Simulation summary

Crystal; Case; Method; Remark; Nuclear quadrupole coupling constant C_Q of ¹⁷O [MHz]
amorphous InGaZnO4 of low density (5.24 g/cm³); "O atom (bonded to 1 In and 2 Ga; 3.80 Å from the defect) at interstitial H (charge -1; as a hydroxyl; nearest metals Ga at 2.5 Å, Ga at 2.7 Å, In at 2.7 Å, Ga at 3.3 Å and Zn at 3.3 Å)"; LAK on r²SCAN geometries; "such values missed their lab check; a learned potential made the glass; metals trap two of the electrons, and in HSE06 such forms are almost never as stable as charge +1; includes a lasting rearrangement of the glass"; 4.00